When an O vacancy near the interface of orthorhombic Hf0.5Zr0.5O2(100) on amorphous Al2O3 (3.4 Å into the amorphous Al2O3 from interface 1, at a site bonded to 3 Al) is calculated with r²SCAN (remark: one site in one model; the defect moves or rebonds away from this site; a lower structure may be missing; the same calculation in HSE06 missed its lab check), the transition level above valence band of orthorhombic Hf0.5Zr0.5O2 (+2/0) is 3.91 eV.
When an O vacancy near the interface of orthorhombic Hf0.5Zr0.5O2(100) on amorphous SiO2 (1.9 Å into the amorphous SiO2 from interface 1) is calculated with r²SCAN (remark: one site in one model; a metastable level in HSE06; the same calculation in HSE06 missed its lab check), the transition level above valence band of orthorhombic Hf0.5Zr0.5O2 (+1/0) is 0.33 eV.